compound  symmetry  system  theory  remark  result
Ir–acac bond cleavage in Ir(acac)2 adsorbed on Ir(100) yielding surface-bound Ir(acac) and acac fragments  -  acac: acetylacetonate  rev-vdW-DF2  the barrier may be far too high, as the path may not begin at the reactant's lowest pose  Ir-O distance in the transition state (breaking bond) 2.44 Å; magnitude of the transition state's imaginary frequency (rigid slab) 151 cm-1; net Bader charge on the adsorbate in the transition state -0.92 e; zero-point correction to the forward barrier -0.01 eV
gaseous SeF4  -  name: selenium tetrafluoride  G0W0@ωB97X-D3(BJ)//ωB97X-D3(BJ)  -  binding energy of occupied level 1 (counted from the highest, with levels of like energy grouped) 13.2 eV; binding energy of occupied level 2 (counted from the highest, with levels of like energy grouped) 15.0 eV; binding energy of occupied level 3 (counted from the highest, with levels of like energy grouped) 15.4 eV; binding energy of occupied level 4 (counted from the highest, with levels of like energy grouped) 16.8 eV; binding energy of occupied level 5 (counted from the highest, with levels of like energy grouped) 17.6 eV; binding energy of occupied level 6 (counted from the highest, with levels of like energy grouped) 19.0 eV
NbC  Fm-3m  Rh migration by the vacancy mechanism, on C's site, paired with a vacancy of C  RPBE on r²SCAN geometries  not checked against measurements; the ideal crystal is unstable in this method  solute-vacancy binding energy (positive if they attract) 0.02 eV
hydroxyl-terminated α-Al2O3(0001) (15.3 μ-OH/nm²)  -  band of the O-H stretch of hydrogen-bonded OH bonded to two Al (the highest in wavenumber of 4 such; one mode per cell) at the reacting site after the step O-H* + (O)2HfCl2* → (O)3HfCl* + HCl (earlier: HfCl4 binds at O-H and loses Cl as HCl, then the grafted group loses Cl as HCl to another O-H), 1.4 nm² cell  r²SCAN+rVV10  not checked against measurements; the product may have lower forms  infrared intensity (per cell, field normal to the surface) 2.6 km/mol
CdTe (cadmium(II) telluride)  -  interstitial B diffusion, path: the lowest for long-range travel, charge +3  DD-r²SCAN  not checked against measurements  lowest principal value of the saddle's elastic dipole less the ground state's orientation average (positive if it expands the crystal) -7.7 eV; middle principal value of the saddle's elastic dipole less the ground state's orientation average (positive if it expands the crystal) -6.1 eV; highest principal value of the saddle's elastic dipole less the ground state's orientation average (positive if it expands the crystal) -2.0 eV
amorphous In-Ga-Zn oxide (In:Ga:Zn = 3:1:1)  -  In atom (bonded to 6 O at 2.07 to 2.33 Å), defect-free, quenched sample 5  HSE06 on r²SCAN geometries  such values missed their lab check, which had only other elements; a learned potential made the glass  quadrupole coupling C_Q of ¹¹⁵In -279 MHz
diamond (carbon)  -  C_{i}, net spin 1 μB at charge -1 and 0 μB at charge -2, in a metastable form at charge -1  r2SCAN meta-GGA  one charge would lose its carrier to a band; such values missed their lab check  emission width at 0 K (hole capture at charge -2) 0.19 eV
bixbyite diindium trioxide  -  Co_{In}, charge -1, spin 3/2, on the In site with 6 O at a mean 2.19 Å, about C2 symmetry, nucleus: In with 6 O at 2.15 to 2.24 Å, 3.32 Å from the atom with the most spin, mean of 2 alike  r²SCAN on HSE06 geometries  -  net spin on the atom (in its Voronoi cell) -0.001 electrons
amorphous SiO2 surface with 4.1 OH groups per nm²  -  band of the bend of OH bonded to Si (mixed with the motion of the slab's own bonds; the 2nd highest in wavenumber of 3 such; one mode per cell) at the reacting site after the step O-H* + O-MoCl4* → (O)2MoCl3* + HCl (earlier: MoCl5 binds at O-H and loses Cl as HCl), 1.5 nm² cell  DFT (PBEsol)  not checked against measurements; one small patch, and a learned potential made the glass; another conformer than in r2SCAN+rVV10; the product may have lower forms  infrared intensity (per cell, field normal to the surface) 18 km/mol
clean InP(110)  -  reaction AlMe3 → AlMe2* + Me* (dissociative adsorption), 1.47 nm² cell  RPBE//r²SCAN+rVV10  r2SCAN+rVV10 missed its lab check on barriers  activation barrier (from the adsorbed state) 0.19 eV; transition-state energy (relative to the separated reactants) -0.03 eV; reverse barrier 0.05 eV
a shorted capacitor of polar (Pca21) Hf0.5Zr0.5O2 (001) between Mo(110) electrodes  -  8 cation planes thick, ordered alloy, bcc Mo strained to fit the film, abrupt single-domain model, polarization counted from cubic fluorite, with Ta in place of the metal of the electrode's first plane at its top interface  r²SCAN+rVV10  not checked against measurements  difference between the polarities in the two interfaces' mean electron barrier (polarized up minus down) -0.01 eV; energy difference between the polarities (polarized up minus down) 0.36 J/m²; voltage on the top electrode that makes both polarities equally stable (to first order) -0.33 V
GaP (gallium monophosphide)  -  Os_{Ga}, net spin 0 μB at charge +1 and 1 μB at charge 0  HISS  this method missed its lab check  transition level above valence band (+1/0) 1.08 eV; transition level below conduction band (+1/0) 1.46 eV
HfZrO4 (hafnium zirconate)  #7  N_{O}–Sr_{Hf} pair, polar orthorhombic phase, Hf and Zr in alternate (001) planes, charge +1, on the O site with 2 Hf at 2.04 to 2.13 Å and 1 Zr at 2.17 Å, atom: Sr with 7 O at 2.27 to 2.81 Å and 1 N at 2.41 Å, part of the defect  HSE06 ΔSCF on r²SCAN geometries  such values missed their lab check, which had only other elements  core-level Sr 3d binding-energy shift (relative to Sr on Hf's site at charge -2) 1.25 eV
gaseous Ti(NH3)  -  name: amminetitanium  binary-encounter-Bethe (BEB) theory on G0W0 levels//ωB97X-D3(BJ)  not checked against measurements  total electron-impact ionization cross section at 8 eV 2.54 Å²; total electron-impact ionization cross section at 10 eV 4.14 Å²; total electron-impact ionization cross section at 12 eV 5.31 Å²; total electron-impact ionization cross section at 15 eV 6.57 Å²; total electron-impact ionization cross section at 20 eV 8.01 Å²; total electron-impact ionization cross section at 30 eV 9.53 Å²
subsurface interstitial F under the stepped Rh(211) surface  -  1.4 F atoms/nm², most stable site 2.15 to 4.3 Å deep  RPBE on rescaled rev-vdW-DF2 geometries  the same calculation in rev-vdW-DF2 missed its lab check on pure metals; metastable, as a structure with a displaced host atom lies lower  absorption energy (F taken from gaseous HF minus ½ H2, negative if exothermic) 5.21 eV; energy relative to F on the surface 5.50 eV
RuAl  Pm-3m  randomly placed F atoms on Ru sites, 11.8 per 100 lattice sites, or 24% of the Ru sites  DFT (PBEsol)  the lattice partly rebuilt itself on relaxing  root-mean-square displacement of the atoms from their lattice sites 0.53 Å; largest principal strain against the perfect crystal at equal volume (in any cell, uncertain by up to 2 points) 0.5 %
tetragonal rutile tin(IV) oxide  -  C_{O}, net spin 0 μB at charge +4 and 1 μB at charge +3, in a metastable form at charge +4 and +3  r2SCAN meta-GGA  it has rearranged away from the named sites; one charge is never the lowest (negative U); the same atoms are lower as another defect; from an extrapolated curve; such values missed their lab check  relaxation energy (charge +3, from the geometry of charge +4) 1.24 eV; Huang Rhys factor (charge +3, from the geometry of charge +4) 36
GaAs (gallium monoarsenide)  -  Ga_{As}–Si_{As} pair, in its lowest form at each charge  HSE06 hybrid DFT  the spin is unsure; a charge isn't stable at this strain  transition level above the valence band top at -2% biaxial strain in the (001) plane in the most favourable orientation (+1/0) -0.110 eV; transition level above the valence band top at +2% biaxial strain in the (001) plane in the most favourable orientation (+1/0) -0.053 eV
amorphous In-Ga-Zn-O (In:Ga:Zn = 4:1:1)  -  O atom (bonded to 2 In and 1 Zn; 3.73 Å from the defect) at an O vacancy holding two H (charge +2; as one H on metal and a hydroxyl; the missing O was bonded to 4 In; nearest metals In at 2.1 Å, In at 2.3 Å, In at 2.5 Å, In at 2.6 Å and Ga at 3.3 Å)  HSE06 on r²SCAN geometries  such values missed their lab check; a learned potential made the glass  quadrupole coupling C_Q of ¹⁷O 5.19 MHz
monoclinic HfO2, space group P21/c, with Ce substituted on 12.5% of the cation sublattice  -  clamped to the polar phase's (111) plane at 0% biaxial strain, in its own lowest orientation, one quasi-random Hf28Ce4O64 cell  HSE06 on r²SCAN+rVV10 geometries  not checked against measurements; the monoclinic phase is strongly distorted  energy relative to the polar Pca21 film 14.1 meV per formula unit
a rearranged form of hydroxylated tetragonal SrTiO3(001), SrO-ended, with OH that bridge two Sr and lattice OH, after adsorbing 3.3 HCl per nm²  -  1.21 nm² cell  r²SCAN+rVV10  a rebuilt layer, which a real surface needn't reach  highest occupied level of the slab's upper half (relative to vacuum) -6.34 eV; lowest unoccupied level of the slab's upper half (relative to vacuum) -3.76 eV
Al(acac)I2* → AlI2* + acac* (acac = acetylacetonate) over the Al termination of Ni2Al3(10-11)  -  acac: acetylacetonate  harmonic transition-state theory on optB88-vdW//rev-vdW-DF2  the same calculation in rev-vdW-DF2 missed its lab check on barriers; DFT didn't follow the whole path  log10 of the forward rate constant in s⁻¹ (200 °C) 6.4; log10 of the forward rate constant in s⁻¹ (300 °C) 7.6; log10 of the forward rate constant in s⁻¹ (400 °C) 8.5; log10 of the backward rate constant in s⁻¹ (300 °C, per site at unit coverages) 7.3; log10 of the reaction probability per collision from the gas (300 °C) 0.0
a shorted capacitor of polar (Pca21) Hf0.5Zr0.5O2 (111) between Ir(111) electrodes  -  6 cation planes thick, ordered alloy, fcc Ir strained to fit the film, abrupt single-domain model, polarization counted from cubic fluorite, with 1/2 O removed for each outermost cation at its top interface, polarized away from the top interface  RPBE on r²SCAN+rVV10 geometries  the same calculation in HSE06 missed its lab check  electron barrier (interface that the polarization points away from) 1.77 eV; electron barrier (interface that the polarization points toward) 2.03 eV; hole barrier (interface that the polarization points away from) 2.35 eV; hole barrier (interface that the polarization points toward) 2.09 eV
CuAu-I ordered GaInAs2  -  Be_{Ga}–V_{As} pair, In and Ga in alternate (001) planes (the real alloy is mostly random), charge 0, Cs symmetry, local vibrational mode: the 2nd highest of 3  r2SCAN meta-GGA  -  harmonic wavenumber 520 cm-1; harmonic wavenumber (64-site cell, one k-point) 522 cm-1
amorphous Ga2O3  -  O atom (bonded to 3 Ga; 2.86 Å from the defect) at an O vacancy holding one H (charge +1; as H on metal; the missing O was bonded to 3 Ga; nearest metals Ga at 1.9 Å, Ga at 2.2 Å, Ga at 2.2 Å, Ga at 3.2 Å and Ga at 3.4 Å)  r2SCAN meta-GGA  such values missed their lab check; a learned potential made the glass  quadrupole coupling C_Q of ¹⁷O 5.76 MHz; field-gradient asymmetry η 0.13
amorphous HfO2 with a surface OH density of 6.7 nm⁻²  -  surface O atom (bonded to H and Hf, and to Ti of the adsorbate; accepting an H bond from O; 1.7 Å below the adsorbate-free surface's top heavy atom) beside the adsorbed product of the step O-H* + Ti(OiPr)4 → O-Ti(OiPr)3* + iPrOH, coverage 0.84 per nm²  r²SCAN ΔSCF on r²SCAN+rVV10 geometries  its lab check passed, but had no case like this; one small patch, and a learned potential made the glass; the product may have lower forms  core-level O 1s binding energy (from the vacuum level of the adsorbate-free surface, calibrated to one measured line) 536.28 eV; core-level O 1s binding-energy shift (relative to the substrate's own line) 1.93 eV; initial-state part of the O 1s shift (relative to the substrate's own line) 1.06 eV; final-state (screening) part of the O 1s shift (relative to the substrate's own line) 0.87 eV
cubic calcium difluoride  -  F_{i}–F_{i} pair, in its lowest form at each charge  HSEsol  the spin is unsure; the supercell may bias an open shell's anisotropy; not checked against measurements  lowest principal value of the elastic dipole (positive if it expands the crystal) (charge +1, Fermi level at the valence band top) 9.3 eV; middle principal value of the elastic dipole (positive if it expands the crystal) (charge +1, Fermi level at the valence band top) 11.2 eV; highest principal value of the elastic dipole (positive if it expands the crystal) (charge +1, Fermi level at the valence band top) 11.6 eV
clean Ru(0001) surface  -  surface Ru atom (bonded to 9 Ru, and to S of the adsorbate; 0.1 Å above the adsorbate-free surface's top heavy atom) beside intact adsorbed COS, coverage 0.99 per nm²  r²SCAN ΔSCF on r²SCAN+rVV10 geometries  its lab check passed, but had no case like this; at best metastable, as a reacted form is lower  core-level Ru 3d5/2 binding energy (from the Fermi level, calibrated to one measured line) 279.70 eV; core-level Ru 3d5/2 binding-energy shift (relative to the substrate's own line) -0.29 eV; initial-state part of the Ru 3d5/2 shift (relative to the substrate's own line) -0.28 eV; final-state (screening) part of the Ru 3d5/2 shift (relative to the substrate's own line) -0.01 eV
AlN (aluminium nitride)  -  Pt_{Al}, net spin 2 μB at charge +1 and 3 μB at charge 0  HSE06 hybrid DFT  such energies were too low in their lab check  vertical emission energy if radiative (electron capture at charge +1) 3.08 eV; vertical photoionization energy (electron release from charge 0) 4.70 eV; vertical emission energy if radiative (hole capture at charge 0) 0.89 eV; vertical photoionization energy (hole release from charge +1) 2.51 eV
an O vacancy with added 2 H near the interface of SiO2 on GaN(1-100)  -  0.7 Å into the amorphous SiO2 from interface 1  HSE06 hybrid DFT  one site in one model; not checked against measurements  binding energy (positive if bound) relative to 2 separate atoms of interstitial H 4.6 Å into the amorphous SiO2 (Fermi level at the CBM of GaN) 1.61 eV
gas-phase reaction Ru(C2H5)Cp(CO)2 + Si(NH2)(OSiH3)3 → Ru(NHSi(OSiH3)3)Cp(CO)2 + C2H6  -  second reactant: a molecular model of an amino group on oxide; surface modeled: silicon oxynitride  transition-state theory with Eckart tunneling on r²SCAN-D4//ωB97X-D3(BJ)  not checked against measurements  log10 of the rate constant in cm³ molecule⁻¹ s⁻¹ (100 °C, high-pressure limit) -45.4; log10 of the rate constant in cm³ molecule⁻¹ s⁻¹ (200 °C, high-pressure limit) -39.5; log10 of the rate constant in cm³ molecule⁻¹ s⁻¹ (300 °C, high-pressure limit) -35.6; log10 of the rate constant in cm³ molecule⁻¹ s⁻¹ (400 °C, high-pressure limit) -32.9
amorphous Ga-Zn oxide (Ga:Zn = 1:1)  -  Ga atom (bonded to 4 O; 2.61 Å from the defect) at interstitial H (charge -1; as H on metal; nearest metals Zn at 1.7 Å, Zn at 1.7 Å, Ga at 2.6 Å, Ga at 3.0 Å and Zn at 3.4 Å)  r2SCAN meta-GGA  not checked against measurements; a learned potential made the glass; the structure isn't a minimum in HSE06; usually not the lowest form at this charge; without the cell's charged background, about 0.2 eV higher per unit of positive charge; with the core hole its sign may differ  initial-state Ga 1s binding-energy shift (relative to its element's mean in the defect-free film) -0.28 eV; initial-state Ga 1s binding-energy shift (relative to the same atom without the defect) -0.09 eV